Relaxed structures from a DFT study of the reaction CH3OH* → CH2OH* + H* on Mo(110) precovered with 4.5 N(CH3)2 per nm²

They can include metastable forms and reference structures, such as a clean host or a free molecule. Learned potentials proposed many of the starting structures, and made any amorphous part.

A slab (C10H30Mo64N5), relaxed in rev-vdW-DF2 with the first 32 atoms held:
109
Lattice="10.9074 0 0 -3.6358 10.2836 0 0 0 25" pbc="T T F"
Mo 0 0 6
Mo 2.727 0 6
Mo 5.454 0 6
Mo 8.181 0 6
Mo -0.909 2.571 6
Mo 1.818 2.571 6
Mo 4.545 2.571 6
Mo 7.272 2.571 6
Mo -1.818 5.142 6
Mo 0.909 5.142 6
Mo 3.636 5.142 6
Mo 6.363 5.142 6
Mo -2.727 7.713 6
Mo 0 7.713 6
Mo 2.727 7.713 6
Mo 5.454 7.713 6
Mo 0.909 1.285 8.226
Mo 3.636 1.285 8.226
Mo 6.363 1.285 8.226
Mo 9.089 1.285 8.226
Mo 0 3.856 8.226
Mo 2.727 3.856 8.226
Mo 5.454 3.856 8.226
Mo 8.181 3.856 8.226
Mo -0.909 6.427 8.226
Mo 1.818 6.427 8.226
Mo 4.545 6.427 8.226
Mo 7.272 6.427 8.226
Mo -1.818 8.998 8.226
Mo 0.909 8.998 8.226
Mo 3.636 8.998 8.226
Mo 6.363 8.998 8.226
Mo -0.015 7.727 10.445
Mo 5.425 7.727 10.45
Mo -3.607 10.269 10.45
Mo 1.833 10.269 10.446
Mo 1.813 2.586 10.451
Mo 4.53 2.578 10.456
Mo 7.249 2.585 10.459
Mo 9.97 2.6 10.481
Mo -1.795 5.127 10.459
Mo 0.925 5.135 10.456
Mo 3.642 5.127 10.451
Mo 6.392 5.113 10.481
Mo 2.693 7.738 10.472
Mo 8.146 7.744 10.486
Mo -0.875 10.258 10.472
Mo 4.58 10.253 10.486
Mo 0.898 1.306 12.537
Mo 3.649 1.299 12.542
Mo 6.379 1.286 12.528
Mo 9.094 1.284 12.53
Mo -0.924 6.428 12.528
Mo 1.806 6.415 12.541
Mo 4.557 6.407 12.537
Mo 7.268 6.429 12.53
Mo 2.728 3.856 12.614
Mo 0.018 3.811 12.696
Mo 5.438 3.901 12.697
Mo -1.817 8.968 12.683
Mo 3.637 9.029 12.684
Mo 8.182 3.856 12.901
Mo 0.91 8.998 12.867
Mo 6.364 8.998 12.896
N 6.623 3.673 14.506
N -1.164 4.042 14.506
N 4.802 8.764 14.505
N -2.98 9.233 14.505
H 0.694 1.124 14.638
H 4.748 6.589 14.643
H 6.46 1.511 14.666
H -0.997 6.205 14.664
N 0.913 8.999 14.894
H 9.645 2.001 15.041
H 6.72 5.716 15.035
H 8.427 0.522 15.051
H 7.945 7.192 15.055
H 4.072 0.763 15.158
H 1.394 6.952 15.157
C 0.783 0.201 15.255
C 6.419 2.444 15.273
C -0.956 5.272 15.271
C 4.677 7.515 15.259
C 9.854 2.972 15.505
C 6.515 4.745 15.502
C -2.824 8.177 15.514
C 4.652 9.822 15.513
C 1.109 7.84 15.745
C 0.718 10.158 15.746
H 1.756 0.26 15.768
H 5.43 2.465 15.765
H 0.035 5.251 15.76
H 3.71 7.465 15.786
H -0.034 2.938 15.939
H 5.498 4.778 15.941
H -0.013 0.299 16.017
H 5.482 7.412 16.011
H -1.815 8.207 15.969
H 3.645 9.795 15.971
H 7.194 2.313 16.054
H -1.729 5.405 16.054
H 5.27 0.111 16.325
H 9.14 3.136 16.337
H 7.233 4.585 16.331
H 0.192 7.6 16.323
H 7.35 8.305 16.335
H 5.389 9.694 16.331
H 1.906 8.033 16.492
H -0.08 9.965 16.492
